First-principles data

Calculations on an O atom (bonded to 1 In, 1 Ga and 1 Zn; 3.76 Å from the defect) at interstitial H (charge +1; as a hydroxyl; nearest metals Ga at 2.4 Å, Ga at 2.6 Å, In at 2.8 Å, In at 3.1 Å and Zn at 3.3 Å) in amorphous InGaZnO4 of low density (5.24 g/cm³) with LAK on r2SCAN geometries (remark: such values missed their lab check; a learned potential made the glass; includes a lasting rearrangement of the glass) yield a C_Q (e²qQ/h) of ¹⁷O of 5.09 MHz.

With HSE06 on r2SCAN geometries, we obtain for an O atom (bonded to 2 In and 3 Zn at 2.08 to 2.30 Å) in a-InZnO (In:Zn = 2:1) (defect-free, quenched sample 3) (remark: such values missed their lab check; a learned potential made the glass; the sign means little, as η is near 1) a C_Q (e²qQ/h) of ¹⁷O of 1.97 MHz.

Calculations on an O atom (bonded to 2 In and 1 Ga; 3.95 Å from the defect) at an O vacancy (charge 0; the missing O was bonded to 1 In and 2 Ga; nearest metals Ga at 1.4 Å, In at 1.7 Å, Ga at 2.6 Å, Ga at 3.5 Å and Ga at 3.5 Å) in amorphous In-Ga oxide (In:Ga = 1:5) with HSE06 on r2SCAN geometries (remark: such values missed their lab check; a learned potential made the glass; includes a lasting rearrangement of the glass) yield a C_Q (e²qQ/h) of ¹⁷O of 5.43 MHz.

With DFT (r2SCAN), we obtain for an O atom (bonded to 1 In, 2 Ga and 1 Zn at 1.98 to 2.12 Å) in a-In–Ga–Zn–O with cation ratio In:Ga:Zn = 2:3:1 (defect-free, quenched sample 6) (remark: such values missed their lab check; a learned potential made the glass) a C_Q (e²qQ/h) of ¹⁷O of -1.37 MHz and a quadrupolar asymmetry parameter η$_Q$ of 0.68.